When a Tc-for-Si substitution in quartz (silicon dioxide) (P3221) (charge +1, spin 1, about C2 symmetry) is calculated with PBEsol on HSE06 geometries, the combined contribution of all oxygen atoms to the net spin magnetisation is 0.67 electrons, the combined contribution of all silicon atoms to the net spin magnetisation is 0.04 electrons and the combined contribution of all technetium atoms to the net spin magnetisation is 1.29 electrons.
When a vacancy of O next to a vacancy of O in ZrSiO4 (I41/amd) (charge -3, spin 1/2, about C1 symmetry) is calculated with DD-PBE0 on HSE06 geometries, the combined contribution of all oxygen atoms to the net spin magnetisation is 0.19 electrons, the combined contribution of all silicon atoms to the net spin magnetisation is 0.07 electrons and the combined contribution of all zirconium atoms to the net spin magnetisation is 0.73 electrons.
We ran DFT-HSE06 on a Rh-for-Ti substitution in rutile (titania) (charge +2, spin 3/2, about C2 symmetry) (remark: the ground state is unsure) and found that its combined contribution of all oxygen atoms to the net spin magnetisation is 1.76 electrons, its combined contribution of all rhodium atoms to the net spin magnetisation is 1.31 electrons and its combined contribution of all titanium atoms to the net spin magnetisation is -0.07 electrons.
We ran PBEsol on HSE06 geometries on a Pt-for-Ti substitution in antiferrodistortive strontium titanium oxide (charge +1, spin 1/2, about C1 symmetry) (remark: some of the distortion may be the host's own) and found that its combined contribution of all oxygen atoms to the net spin magnetisation is 0.64 electrons, its combined contribution of all platinum atoms to the net spin magnetisation is 0.36 electrons, its combined contribution of all strontium atoms to the net spin magnetisation is 0.01 electrons and its combined contribution of all titanium atoms to the net spin magnetisation is -0.01 electrons.
When the Sr-Si pair (Sr_{Zr}–Si_{Zr}) in monoclinic zirconium oxide (charge -1, spin 1/2, about C1 symmetry) is calculated with DD-PBE0 on HSE06 geometries (remark: this charge is never the stable one), the combined contribution of all oxygen atoms to the net spin magnetisation is 1.02 electrons, the combined contribution of all silicon atoms to the net spin magnetisation is 0.00 electrons, the combined contribution of all strontium atoms to the net spin magnetisation is 0.01 electrons and the combined contribution of all zirconium atoms to the net spin magnetisation is -0.02 electrons.
When a Pd-for-Zn substitution in zinc(II) oxide (charge 0, spin 1, about Cs symmetry) is calculated with DFT-HSE06, the combined contribution of all oxygen atoms to the net spin magnetisation is 0.56 electrons, the combined contribution of all palladium atoms to the net spin magnetisation is 1.41 electrons and the combined contribution of all zinc atoms to the net spin magnetisation is 0.03 electrons.